Computed values

RhCo4Ga5 (P4/mmm), (110) surface, 6.1 Å film
functional: r2SCAN
remark: doubtful: the cell isn't fully relaxed
magnetic moment per atom: 0.2 μ_B/atom

Ag3Au2In2(001) (C2/m), 13.1 Å film
functional: r2SCAN
remark: doubtful
D(E) averaged from about 0.2 eV below to about 0.2 eV above EF: 0.368 states/eV per atom

Ir4Co (R-3m)
functional: PBEsol+DMFT
highest long-lived on-site d-electron moment in the paramagnetic (PM) phase: 0.763 μB
largest instantaneous d-shell moment m_inst: 1.651 μB
m*/m_band: 1.491

In6NP4As (P3m1), neutral In-on-P antisite (site 4 of 4), 36-atom cell, from the pure elements
functional: r2SCAN
E_form: 2.7 eV

Ag4Cu, (001) film, about 11 Å thick ({103} on the underlying tetragonal axes), with Au for the outermost Ag
functional: PBEsol
D(E) averaged from about 0.2 eV below to about 0.2 eV above EF: 0.292 states/eV per atom

Cs2OsO2F4 (C2/m), (010) surface, 9.5 Å film
functional: r2SCAN
γ_surf: 0.3 J/m²

LiSrBi (Pnma), Na substituting for Sr, 1 in 8
functional: PET-OMat-S+D3(BJ) (machine-learned potential)
substitution energy: 1.3 eV

ScInGe2O7 (C2), neutral O vacancy (site 1 of 4), 33-atom cell, from the pure elements
functional: MACE-MPA-0 (machine-learned potential)
E_form: 3.6 eV